First-principles data

NiPt8Ga2 (C2/m) by r2SCAN → magnitude of e²qQ/h at the Ga site 23.1 MHz, frequency of the uppermost Ga NQR line 11.9 MHz
SrCa₂GeN (#123) by r2SCAN → reflectivity for light of wavelength 450 nm 26 %, reflectivity for light of wavelength 550 nm 18 %, reflectivity for light of wavelength 633 nm 14 %, reflectivity for light of wavelength 650 nm 19 %
MgPdCu₂ intermetallic (#123) by r2SCAN → absorption cross section per particle volume (C_abs/V) for a small sphere immersed in water, 400 to 700 nm 23 μm²/μm³, absorption cross section per particle volume (C_abs/V) for a small sphere immersed in water, 700 to 1350 nm 3.7 μm²/μm³
CdBr2 (P63mc) by r2SCAN+rVV10 → average net Bader charge per Cd atom 1.08 e, average net Bader charge per Br atom -0.54 e
Sr3Ni2In3 (Cmcm) by r2SCAN → mean atomic volume 26.9 Å3/atom
La2InAlO6 (P21/c) by r2SCAN → r2SCAN-calculated gap in the absence of spin-orbit effects 4.77 eV
SrCaGe (strontium calcium germanide) (#62) by r2SCAN → zz component of the Sr electric-field-gradient tensor in its principal axis system 2.89 ×10²¹ V/m², Sr quadrupolar asymmetry parameter η_Q 0.56, magnitude of e²qQ/h at the Sr site 21.3 MHz, frequency of the uppermost Sr NQR line 3.47 MHz, zz component of the Ca electric-field-gradient tensor in its principal axis system 0.81 ×10²¹ V/m², Ca quadrupolar asymmetry parameter η_Q 0.40
Sr₂CaAu intermetallic (#63) by r2SCAN → reflection dip wavelength λ_dip 740 nm, R at the reflectance dip 64 %